r²SCAN run on MgPtAl (P4/nmm, #129) finished: width of the hyperbolic range of photon energy = 0.00 eV, chroma C* = 7, lightness L* = 89, redness a* = 0.00, yellowness b* = 7, least plasma energy over polarisations = 6.01 eV
r²SCAN run on 1T-TiS2 finished: width of the hyperbolic range of photon energy = 0.00 eV, chroma C* = 25, lightness L* = 73, redness a* = -6, yellowness b* = 25, share of sunlight that a flat surface absorbs = 58 %
r²SCAN run on Pd2As (P-62m) finished: width of the hyperbolic range of photon energy = 0.00 eV, chroma C* = 7, lightness L* = 80, redness a* = 0.00, yellowness b* = 7, least plasma energy over polarisations = 3.84 eV
r2SCAN+rVV10 run on Zn3Te (Pm-3m, #221) finished: width of the hyperbolic range of photon energy = 0.00 eV, chroma C* = 6, lightness L* = 88, redness a* = 4, yellowness b* = 4, least plasma energy over polarisations = 8.99 eV